First-principles data

perovskite BaZrO3 with 1 Si for Zr in 8 formula units, stress-free, space group P1, pseudocubic axes a ≤ b ≤ c, single domain at 0 K and fixed strain | DFT-PBEsol (remark: not checked against measurements; functionals disagree on how polar it is; seems to include a switch that may be irreversible; the cell is polar, so this may be a frozen ferroelectric's response; its symmetry isn't settled) | effective k value along a over ±1 MV/cm: 92.7 | induced polarization P_ind (1 MV/cm, E ∥ a, stiffer sense): 4.92 μC/cm² | a-axis stored energy density U at 1 MV/cm for the stiffer polarity: 2.24 J/cm³ | a-axis polarisation induced by a field of 1 MV/cm in the more polarisable sense: 11.31 μC/cm² | dielectric energy density under 1 MV/cm applied in the more polarizable sense along a: 2.08 J/cm³
perovskite BaZrO3 supercell of 8 formula units with 1 Zr replaced by Al and 1 H added interstitially, most favorable arrangement found, cell and ions relaxed, space group P1, pseudo-cubic axes with a ≤ b ≤ c, monodomain fixed-strain response at 0 K | DFT (LDA) (remark: not checked against measurements; functionals disagree on whether it's polar; the cell is polar, so this may be a frozen ferroelectric's response) | ΔD/(ε0 ΔE) along c between E = ±1 MV/cm: 46.7 | induced polarization at 1 MV/cm in the stiffer direction along the c axis: 3.92 μC/cm² | electrostatic energy density stored under a c-axis field of 1 MV/cm in the stiffer sense: 1.94 J/cm³ | induced dipole moment per unit volume at 1 MV/cm along +c or −c, whichever is dielectrically softer: 4.17 μC/cm² | energy stored per unit volume at 1 MV/cm with the field along c in the more easily polarised sense: 2.12 J/cm³